DFT results

Crystal & Symmetry & Case & experiment & Method & Remark & Electron band mass [mₑ] \\
\hline
Hf$_3$ZrO$_8$ & No. 111 & ε_[001] = -0.5%, uniaxial & - & PBE & - & 0.90 \\
zincblende GaN & No. 216 & - & electron mass = 0.15 m_e (zincblende) & PBEsol+D3(BJ) & - & 0.15 \\
NaBiS2 & R-3m & - & - & PW91 & - & 0.25 \\
Cd$_3$HgZn$_2$Te$_6$ & No. 156 & P = 6 GPa & - & PBE & - & 0.07 \\
Zn$_3$SiO$_5$ & No. 129 & biaxially strained by -0.5% in the (001) plane & - & LDA & - & 0.28 \\
Li5BiO & F-43m & at 2 GPa & - & PBEsol & - & 0.05 \\
Na2ZnSiO4 & Pc & +2.4% biaxial strain in the (001) plane, other dimensions held & - & revPBE & - & 0.43 \\
Mo$_2$S$_3$Se & No. 11 & +1.5% strain along [010], no Poisson relaxation & - & optB88-vdW & doubtful & 0.85 \\
CdZnGa$_4$O$_8$ & No. 12 & - & - & PBE & - & 0.18 \\
Al$_6$P$_5$As & No. 156 & P = 1 GPa & - & rSCAN & - & 0.32 \\
BaCdC$_2$O$_6$ & No. 166 & - & - & PBEsol+D3(BJ) & - & 0.64 \\
SrMgGe & No. 216 & - & - & vdW-DF-cx & - & 0.09 \\
Y2Sc2InN5 & R3m & -4.5% biaxial strain in the (11-20) plane & - & LDA & doubtful & 0.32 \\
θ-Al$_2$O$_3$ & - & biaxially strained by +0.8% in the (001) plane & - & SCAN & - & 0.38 \\
W$_5$S$_6$Se$_4$ & No. 8 & (001) in-plane biaxial strain of -2.4%, no out-of-plane cell relaxation & - & PBE+D3(BJ) & doubtful & 0.46 \\
PbSnZr$_2$O$_6$ & No. 160 & - & - & PBE & - & 0.39 \\